DFT results

a rearranged form of bare C54-TiSi2(001), after adsorbing 5.1 S per nm², 1.57 nm² cell
functional: r²SCAN+rVV10
remark: a rebuilt layer, which a real surface needn't reach
mean net atomic charge (Bader) before modification, surface Ti that gains 2 added S neighbours: 1.25 e
final-state mean Bader charge of surface titanium bonded to 2 added S: 1.29 e
average length of intact back bonds to Si and Ti before modification, for surface Ti that bonds to 2 added S: 2.633 Å
average bond length d_avg of unbroken back bonds to Si and Ti (modified surface, surface Ti bonded to 2 added S): 2.662 Å